Simulation summary

CuBaGe3 (I4mm) | GGA-PBEsol | elastic constant C33 114.9 GPa | elastic constant C44 54.29 GPa | Poisson's ratio (Hill average) 0.258 | longitudinal speed of sound in a polycrystal 4.273 km/s | transverse speed of sound in a polycrystal 2.441 km/s | elastic Debye temperature 295.3 K
Hg4S3Se (I4/mmm) | GGA-PBEsol | elastic constant C33 112.2 GPa | elastic constant C44 23.26 GPa | Poisson's ratio (Hill average) 0.374 | longitudinal speed of sound in a polycrystal 3.337 km/s | transverse speed of sound in a polycrystal 1.497 km/s | elastic Debye temperature 182.4 K
Al4N3P (P3m1) | HSE | elastic constant C33 308.2 GPa | elastic constant C44 74.17 GPa | Poisson's ratio (Hill average) 0.266 | Vickers hardness (empirical estimate) 13.42 GPa | longitudinal speed of sound in a polycrystal 9.607 km/s | transverse speed of sound in a polycrystal 5.424 km/s
scheelite-type YVO4 (I41/a) | r²SCAN | elastic constant C33 223.6 GPa | elastic constant C44 61.81 GPa | Poisson's ratio (Hill average) 0.317 | longitudinal speed of sound in a polycrystal 7.114 km/s | transverse speed of sound in a polycrystal 3.681 km/s | elastic Debye temperature 538.5 K; vs experiment: YVO4 (I41/amd): Poisson's ratio = 0.33 (single crystal, Nd-doped)